[HSE06+D3] Sn₃PtS₈ (R3̄m), 2D form, 1 layer: IP = 7.1 eV
[TASK] KTlCl₂ (Fm3̄m), (110) facet, 10.6 Å film: IP = 6.0 eV
[HSE] MgCd2ZnTe4 (Cm): cell length a = 7.862 Å, lattice parameter b = 4.542 Å, unit-cell parameter c = 14.95 Å, ρ_calc = 5.134 g/cm3, nearest-neighbor distance averaged over all atoms = 2.761 Å, average bond length from Mg to its 4 closest atoms = 2.788 Å
[MACE-MPA-0 (machine-learned potential)] ScAgTe₂O₈ (Cmmm): heat of formation = -1.5 eV atom⁻¹